crystal; symmetry; functional; result
Nb4Mn3Ru; Pmmm; r2SCAN; "average QTAIM atomic volume of Nb 14.0 Å^3; average QTAIM atomic volume of Mn 14.2 Å^3; average QTAIM atomic volume of Ru 18.6 Å^3"
Ca6N3H2I; P-3m1; r2SCAN; "main component V_zz of the EFG tensor at H 0.008 ×10²¹ V/m²; η of the EFG at H 0.00; magnitude of the H quadrupole coupling constant 0.0006 MHz; max. NQR freq. (H) 0.0004 MHz; main component V_zz of the EFG tensor at I 30.1 ×10²¹ V/m²; η of the EFG at I 0.00"
Hf1 In1 Mg1 Rh1; P4mm; r2SCAN; E_form -0.53 eV atom⁻¹
Pb1 Pd1 Pu1; P6₃/mmc; HSE06; calculated bandgap energy 0.00 eV
As2 Hf6 Rh1; P6̄2m; r2SCAN; compression modulus 146 GPa
Al2 Hf1 Pt9; P4/mmm; r2SCAN; "ω_p 3.53 eV; root mean square (RMS) electron velocity on the Fermi surface 3.65 ×10⁵ m/s; product of resistivity and mean free path 16.2 ×10⁻¹⁶ Ω m²; lowest plasma frequency ω_p 3.33 eV; highest plasma frequency ω_p in any direction 3.63 eV; ρ_0λ along the best axis 15.2 ×10⁻¹⁶ Ω m²"
Zn3 Zr2; Cmcm; r2SCAN; "4d orbital population per Zr atom (occupied states) 3.5; occupied Zr 4d band center relative to the Fermi level -1.57 eV; 3d orbital population per Zn atom (occupied states) 9.9; occupied Zn 3d band center relative to the Fermi level -7.17 eV"
Zr6P2N; C2/m; r2SCAN; "Zr–N nearest-neighbor distance 2.23 Å; Zr–P nearest-neighbor distance 2.68 Å"
Zr5Mn4In; P4/mmm; r2SCAN; "elastic stiffness constant C11 154 GPa; elastic stiffness constant C12 37.3 GPa; elastic stiffness constant C13 62.1 GPa; elastic stiffness constant C33 127 GPa; elastic stiffness constant C44 68.0 GPa; elastic stiffness constant C66 29.9 GPa"
Al1 Ga1 Ni1 Pd1; F4̄3m; r2SCAN; "ħω_p (intraband, unscreened) 7.68 eV; ħω of the lowest plasmon 17.06 eV; plasmonic quality factor −ε_1/ε_2 at 633 nm 0.17; total solar absorptance of an opaque surface 35 %; luminous transmittance of a 10 nm thick film 50 %; average interband contribution to Im(ε) in the 800–2500 nm range 1.7"
SrYCuTeSe2; Cmcm; r2SCAN + SOC; "magnitude of the valence-band spin splitting 0.00 meV; linear-in-k valence-band spin-splitting parameter 0.00 eV Å; spin-splitting energy ΔE (CB) 0.00 meV; linear spin-splitting coefficient of the conduction band 0.00 eV Å"
N6 W1 Zr3; Cmc2₁; r2SCAN + SOC; "magnitude of the valence-band spin splitting 7 meV; spin-splitting energy ΔE (CB) 0.00 meV"